DFT results

compound  symmetry  system  functional  remark  result
Ni2Al3  P-3m1  Bi migration by the vacancy mechanism, starting from Bi on Ni's site and a vacancy of Ni, whose lowest pair has Bi moved to Al's site, rich limits set by the pure elements or spontaneous vacancies, ignoring other compounds  optB86b-vdW on r²SCAN geometries  the same calculation in r2SCAN missed its lab check; an upper bound; diffusion in real samples may be far faster  activation energy of diffusion with equilibrium vacancies (Ni-rich) 2.98 eV; activation energy of diffusion with equilibrium vacancies (Al-rich) 1.43 eV
P21/c monoclinic phase of ZrO2 with Ge dopants on 3.12% of cation sites and Ti co-dopants on 3.12%  -  stress-free, one quasi-random Zr30GeTiO64 cell  LDA  not checked against measurements  energy relative to the polar Pca21 phase -39.7 meV per formula unit
dititanium nitride  P42/mnm, tetragonal  vacancy-mediated Pd diffusion, on Ti's site, paired with a vacancy of Ti  optB86b-vdW on r²SCAN geometries  not checked against measurements  solute-vacancy binding energy (positive if they attract) 0.53 eV
amorphous 1:2:1 indium-gallium-zinc oxide  -  O atom (bonded to 1 Ga and 2 Zn; 2.86 Å from the defect) at an O vacancy holding one H (charge -1; as H on metal; the missing O was bonded to 1 In and 2 Ga; nearest metals Ga at 1.9 Å, Ga at 1.9 Å, Zn at 3.0 Å, Ga at 3.1 Å and Ga at 3.2 Å)  HSE06 on r²SCAN geometries  such values missed their lab check; a learned potential made the glass; it may ionize in a larger cell; metals trap two of the electrons, and in HSE06 such forms are almost never as stable as charge +1; includes a lasting rearrangement of the glass  quadrupole coupling C_Q of ¹⁷O 5.78 MHz
a-SiO2 with F at an areal density of 4.1 × 10¹⁴ cm⁻²  -  etch step (*O)3SiF + CF2(g) → (*O)2SiF-CF2-*O (CF2 inserting into the Si-O back bond), at a site with one Si that starts bonded to F at 1.56, O at 1.61, O at 1.62 and O at 1.64 Å, whose 1.62 Å bond breaks, 1.45 nm² cell  rev-vdW-DF2//r²SCAN+rVV10  r2SCAN+rVV10 missed its lab check on barriers; one patch of a glass that a learned potential made; one site of one small amorphous model; the surface is metastable, as it has a lower form  activation barrier (from the adsorbed state) 0.55 eV; transition-state energy (relative to the separated reactants) 0.26 eV; reverse barrier 1.61 eV; overall barrier (largest rise from any state to a later one) 0.55 eV
non-crystalline MgAl2O4  -  reaction Al-O + HF → Al-F + H-O of one molecule with one Al-O bond, at one 1.76 Å bond picked for a low transition state, with the attacked Al bonded to 4 O, and the leaving O to 2 Al and 1 Mg at angles of 109° and 151° to the bond  rev-vdW-DF2 on r²SCAN+rVV10 geometries  not checked against measurements; a learned potential made the glass; other bonds change too; the search is unsure in glasses with a metal  energy of the molecule beside the bond before it reacts (relative to the free gas and the empty glass) -0.48 eV
substitutional nitrogen impurity (N_O) in an amorphous oxide of In and Zn in the atomic ratio 5:1  -  at an O site originally bonded to In at 2.05 Å, In at 2.09 Å, In at 2.09 Å, Fermi level at the conduction band minimum, against ½N2 and ½O2  HISS  a learned potential made the glass; not checked against measurements, and a related check on crystals missed; one site in one model; may include the glass's own relaxation; includes a lasting rearrangement of the glass  formation energy (charge +1) 5.37 eV; formation energy (charge -1) 3.71 eV
zinc-blende gallium monophosphide  F-43m, cubic  P-site Ge, net spin 1 μB at charge 0 and 0 μB at charge -1  DD-r²SCAN  from an extrapolated curve; such values missed their lab check  relaxation energy (charge 0, from the geometry of charge -1) 0.12 eV; Huang Rhys factor (charge 0, from the geometry of charge -1) 5.9
H-terminated InN(0001) apart from the reaction site  -  reaction N2H4(g) + CH3* → N2H3* + CH4(g) (exchange with a surface group; the molecule's H atom bonds to the surface group's C atom, and the rest of the molecule stays on the surface) at a surface In atom, H on three top atoms in four, a neighbouring In bears H, 1.30 nm² cell  RPBE//r²SCAN+rVV10  not checked against measurements  adsorption energy before reaction (negative if bound) -0.82 eV; reaction energy (from the separated reactants to the adsorbed products, before desorption) -0.04 eV
BN  F-43m  O on N's site next to a vacancy of N, charge +1, spin 1/2, about Cs symmetry, nucleus: N with 4 B at 1.54 to 1.56 Å, 2.54 Å from the atom with the most spin, mean of 2 alike  r²SCAN on HSE06 geometries  this charge is never the stable one; in a test radical the isotropic part was over 25% off the all-electron value  isotropic ¹⁴N hyperfine coupling a 14.2 MHz; axial ¹⁴N hyperfine coupling b (A∥ = a + 2b) 2.09 MHz
clean monoclinic ZrO2(-111) surface  -  C atom (bonded to 2 C and 2 Co) of intact adsorbed dicobalt hexacarbonyl tert-butylacetylene, coverage 0.75 per nm²  r²SCAN ΔSCF on r²SCAN+rVV10 geometries  not checked against measurements; at best metastable, as a reacted form is lower; less sure, as electrons probably drifted into a level that the hole pulls down  core-level C 1s binding-energy shift (relative to C bonded to 2 C and 2 Co in gaseous CCTBA) -1.33 eV; final-state (screening) part of the C 1s shift (relative to C bonded to 2 C and 2 Co in gaseous CCTBA) -0.90 eV
post-reaction complex of the ligand exchange MoO(CH3)2Cl2 + Al(CH3)3 → MoO(CH3)3Cl + Al(CH3)2Cl in the gas phase  -  singlet  r²SCAN-D4//ωB97X-D3(BJ) (ωB97X-V for some structures)  not checked against measurements  enthalpy at 298 K relative to the separated reactants -138.4 kJ/mol
amorphous 3:2:1 indium-gallium-zinc oxide  -  O atom (neighbours In at 2.16 Å (which has 5 O), In at 2.17 Å (6 O), In at 2.28 Å (4 O), In at 2.59 Å (5 O); 3.4 Å from the defect) at an O vacancy (charge 0; the missing O was bonded to 2 In and 2 Ga; nearest metals In at 2.1 Å, In at 2.1 Å, Ga at 2.1 Å, Ga at 2.4 Å and In at 3.5 Å), 1 eV broadening, energy scale calibrated to ZnO's measured peak  r²SCAN with half a core hole  not checked against measurements; a learned potential made the glass  peak cross-section of the O K-edge absorption (1st of 4 peaks) 0.88 Mb; peak cross-section of the O K-edge absorption (2nd of 4 peaks) 0.68 Mb; peak cross-section of the O K-edge absorption (3rd of 4 peaks) 1.17 Mb; peak cross-section of the O K-edge absorption (4th of 4 peaks) 0.41 Mb
substitutional fluorine impurity (F_O) in an amorphous oxide of Ga and Zn in the atomic ratio 1:1  -  at an O site originally bonded to Ga at 1.85 Å, Ga at 1.86 Å, Ga at 1.87 Å  HSE06 (relaxed in HSE06)  a learned potential made the glass; not checked against measurements; one site in one model; the ion has left its site, so it's more like an interstitial near a neutral vacancy; includes a lasting rearrangement of the glass  transition level below conduction band (+1/-1) -0.19 eV
reaction Rh(C2H4)2(acac)* → Rh(C2H4)2* + acac* on Rh(111) precovered with 15.9 Zn per nm²  -  1.57 nm² cell, acac: acetylacetonate  RPBE//rev-vdW-DF2  DFT didn't follow the whole path; it binds differently on the clean surface  energy of the transition state less that on the clean surface, both relative to the gas 1.43 eV
antipolar Pbca-ZrO2 with 12.5% of the host cations replaced by titanium  -  clamped to the polar phase's (111) plane at 0% biaxial strain, in its own lowest orientation, one quasi-random Zr28Ti4O64 cell  HSE06 on r²SCAN+rVV10 geometries  not checked against measurements  highest filled level relative to the polar Pca21 film's (aligned at the anions) -0.08 eV; lowest empty level relative to the polar Pca21 film's (aligned at the anions) -0.14 eV
beta-gallium sesquioxide  C2/m, monoclinic  Ga-site Ca, on the Ga site with 6 O neighbours at a mean 2.00 Å, net spin 1 μB at charge 0 and 0 μB at charge -1  DD-r²SCAN  the carrier changes its orbital on the way; such barriers missed their lab check, and real ones can be far lower  classical capture barrier from the configuration-coordinate curves (electron capture at charge 0) 1.06 eV; Marcus capture barrier (electron capture at charge 0) 1.32 eV
SiH(OSiH3)2-SiH3 as a cluster model of native oxide on Si, Si-Si bond oxidized by H2O2(aq) with NH3(aq)  -  3 further explicit waters, etchant at 1 mol/L, its parts already together, multistep oxidation  r²SCAN-D4/SMD//B3LYP-D4  this method missed its lab check; rough, as its top isn't a saddle  Gibbs energy barrier at 25 °C (largest rise from the reactants or any minimum reached first) 50.2 kJ/mol; log10 of the Eyring rate per bond in s⁻¹ (25 °C, 1 mol/L of preassociated etchant) 4.0
rhodium monosilicide  Pnma, orthorhombic  vacancy-mediated Pd diffusion, on Rh's site, paired with a vacancy of Rh, axes b < a < c, rich limits set by the pure elements or spontaneous vacancies, ignoring other compounds  r2SCAN  this method missed its lab check; an upper bound; diffusion in real samples may be far faster  activation energy of diffusion with equilibrium vacancies (Rh-rich) 5.86 eV; activation energy of diffusion with equilibrium vacancies (Si-rich) 4.17 eV
TiN/Al0.86B0.14N/TiN stack in short circuit ((0001)-oriented wurtzite film, N-terminated (111) electrodes)  -  8 cation planes thick, ordered alloy with zigzag chains of the rarer cation, rock-salt TiN strained to fit the film, single domain, planes counted from the interface that the polarization points away from  r²SCAN+rVV10  not checked against measurements; an electrode reconstructed; an interface reacted  density of states at the Fermi level in cation plane 7 0.00072 per eV per cation; density of states at the Fermi level in cation plane 8 0.0038 per eV per cation
TaC  Fm-3m  in shear on (111) along [11-2], other stresses relaxed  r2SCAN  past the first instability in r2SCAN  lowest phonon frequency (over a small supercell's wavevectors without the translations, negative if imaginary, at 14% shear strain) -1.34 THz; lowest phonon frequency (over a small supercell's wavevectors without the translations, negative if imaginary, at 17.5% shear strain) -2.21 THz; lowest phonon frequency (over a small supercell's wavevectors without the translations, negative if imaginary, at 28% shear strain) -5.68 THz; lowest phonon frequency (over a small supercell's wavevectors without the translations, negative if imaginary, at 42% shear strain) -13.97 THz
clean Mo(110)  -  band of the symmetric Mo-N stretch of NH2 bonded to two Mo (2 modes per cell) at the reacting site after the step N2H4 → NH2* + NH2* (N2H4 dissociates at its N-N bond), 1.1 nm² cell  r²SCAN+rVV10  such values missed their lab check in r2SCAN+rVV10; the product may have lower forms  harmonic wavenumber (intensity-weighted mean) 512 cm-1; harmonic wavenumber with D in place of H 481 cm-1
Mn2 cluster on freestanding monolayer MoS2 with one in 16 top S atoms missing  -  lowest heaped or upright form  r²SCAN+rVV10  the heaped form may be barely stable, or a saddle; its magnetic state differs between methods  shortest Mn-Mn distance within the cluster 2.85 Å; shortest distance to a surface S atom 2.50 Å; net Bader charge on the cluster 0.89 e; net Hirshfeld spin moment on the cluster 10.4 μB; adhesion energy against the free cluster frozen in this shape (positive if bound) 2.17 eV
gas-phase protolysis Ru(EtCp)(dmpd) + HCOOH → Ru(HCOO)(dmpd) + EtCpH  -  EtCpH: 1-ethylcyclopentadiene, dmpd: 2,4-dimethylpentadienyl  ωB97M-V//ωB97X-D3(BJ)  -  Eckart tunneling factor at the highest transition state (100 °C) 1; Eckart tunneling factor at the highest transition state (200 °C) 1; Eckart tunneling factor at the highest transition state (300 °C) 1; Eckart tunneling factor at the highest transition state (400 °C) 1
intermediate of the gas-phase ligand exchange Ta(N(CH3)2)5 + SiH2Cl2 → TaH(N(CH3)2)4 + SiHCl2N(CH3)2  -  singlet, with both the old and the new bonds  ωB97X-D3(BJ)  -  Ta-N distance (bond that the reaction breaks) 2.39 Å; Ta-N Mayer bond order (bond that the reaction breaks) 0.34; Si-H distance (bond that the reaction breaks) 1.68 Å; Si-H Mayer bond order (bond that the reaction breaks) 0.47; Ta-H distance (bond that the reaction forms) 1.94 Å; Ta-H Mayer bond order (bond that the reaction forms) 0.42
copper  Fm-3m, cubic  ordered alloy formed by replacing 1 out of every 16 Cu atoms with Ni, neutral Cu15Ni cell of symmetry Im-3m, in tension along [110], other stresses relaxed  r2SCAN  -  transverse strain (perpendicular to the load and to [001], at 10% tensile strain) 2.5 %
F atom transfer from adsorbed CH3F to the Si-terminated Mo5Si3(110) surface, leaving CH3*  -  -  optB88-vdW//rev-vdW-DF2  the same calculation in rev-vdW-DF2 missed its lab check; a structure isn't fully relaxed  activation barrier from the adsorbed reactant 0.63 eV; energy of the transition state relative to the gas-phase reactant 0.37 eV
oxidation of Si(OSiH3)(OH)2-CH3 (a cluster model of low-k organosilicate glass, OSG) at the Si-C bond by H2O2 in the presence of F⁻ in water  -  3 further explicit waters, etchant at 1 mol/L, its parts already together, multistep oxidation  ωB97M-V/SMD//B3LYP-D4  this method missed its lab check  Gibbs energy barrier at 25 °C (largest rise from the reactants or any minimum reached first) 159.4 kJ/mol; log10 of the Eyring rate per bond in s⁻¹ (25 °C, 1 mol/L of preassociated etchant) -15.1
breakdown of Ru(CH3)Cl(CO)3 already adsorbed on Al/Ru-terminated RuAl(110) into RuCl(CO)3* and CH3*  -  -  rev-vdW-DF2  -  Ru-C distance in the transition state (breaking bond) 2.53 Å; magnitude of the transition state's imaginary frequency (rigid slab) 67 cm-1; net Bader charge on the adsorbate in the transition state -2.00 e; zero-point correction to the forward barrier -0.09 eV
one Hf atom filling a single Zr vacancy 4.6 Å beneath the Si-terminated (021) facet of ZrSi2  -  axes c < a < b  BEEF-vdW on rescaled rev-vdW-DF2 geometries  the same calculation in rev-vdW-DF2 missed its lab check on pure metals  substitution energy (Hf taken from solid Hf, Zr returned to solid Zr) 0.26 eV
Zn2SnO4 (P4122) with W on 12.5% of the Sn sites (1.5×10²¹ cm⁻³)  -  periodic array of neutral dopants, at the undoped r2SCAN lattice, no spin-orbit coupling  LAK on r²SCAN geometries  not checked against measurements; dopant states pin the Fermi level, so the carrier count is an estimate  shift on doping of the lowest level into which the valence band edge splits (majority spin) -0.114 eV; spectral weight of the lowest level into which the valence band edge splits (majority spin) 21 %; shift on doping of the second-lowest level into which the valence band edge splits (majority spin) 0.002 eV; spectral weight of the second-lowest level into which the valence band edge splits (majority spin) 76 %
zinc-blende gallium monoarsenide  F-43m, cubic  As-site O neighboring As-site N, charge +1, Cs symmetry, atom: the defect's N, with 4 Ga as neighbours  r2SCAN  -  single-atom (Einstein) wavenumber (stiffest axis, with all other atoms held) 507 cm-1; single-atom (Einstein) wavenumber (middle axis, with all other atoms held) 424 cm-1; single-atom (Einstein) wavenumber (softest axis, with all other atoms held) 395 cm-1